Calculated properties

one absorbed water molecule (undissociated or split into a hydroxyl pair) in amorphous InGaZnO₄ at a reduced mass density of 4.75 g/cm³, at a site beside a void where it rests at charge 0 as two hydroxyls, with O bonded to Zn at 2.01 Å, In at 2.29 Å, In at 2.30 Å, and O bonded to Ga at 1.91 Å, In at 2.35 Å / DD-PBE0 (remark: a learned potential made the glass; not checked against measurements, and a related check on crystals missed; one site in one model) / energy as two hydroxyls less that as the whole molecule: -0.58 eV